formula	symmetry	system	functional	result
orthorhombic CoNiGe2	Pmc21	-	GGA-PBE	average volume per atom 13.5 Å³/atom
Ru8N5	P4/mmm	on the lattice of Ta8N5	GGA-PBEsol	mean density of states in a window of roughly ±0.4 eV centred on EF 1.389 states/eV per atom; spin polarisation in the vicinity of the Fermi level -1.40 %; largest atomic spin magnetic moment 0.437 μ_B